DFT results

compound; system; method; remark; Zn 2p binding energy relative to the average for zinc in the defect-free film [eV]
amorphous In-Ga-Zn oxide (In:Ga:Zn = 1:1:4); "Zn atom (neighbours O at 1.88, 2.01 and 2.02 Å; H at 1.63 Å; nearest metal Zn at 2.72 Å; 1.63 Å from the defect) at an O vacancy holding one H (charge -1; as H on metal; the missing O was bonded to 1 Ga and 2 Zn; nearest metals Zn at 1.6 Å, Zn at 1.7 Å, Zn at 2.1 Å, Zn at 2.2 Å and Zn at 3.3 Å)"; HSE06 ΔSCF on r²SCAN geometries; "not checked against measurements; a learned potential made the glass; it may ionize in a larger cell; metals trap two of the electrons, and in HSE06 such forms are almost never as stable as charge +1; includes a lasting rearrangement of the glass; without the cell's charged background, about 0.2 eV higher per unit of positive charge"; 0.21
InGaZnO₄ in a low-density amorphous state at 5.53 g/cm³; "Zn atom (with a share of the trapped electrons; neighbours O at 2.03, 2.05 and 2.09 Å; nearest metal In at 2.57 Å; 2.01 Å from the defect) at an O vacancy holding one H (charge -1; as H on metal; the missing O was bonded to 3 In and 1 Zn; nearest metals In at 1.7 Å, Zn at 2.0 Å, In at 2.5 Å, In at 2.7 Å and In at 2.8 Å)"; r²SCAN ΔSCF; "not checked against measurements; a learned potential made the glass; it may ionize in a larger cell; metals trap two of the electrons, and in HSE06 such forms are almost never as stable as charge +1; without the cell's charged background, about 0.2 eV higher per unit of positive charge"; 0.09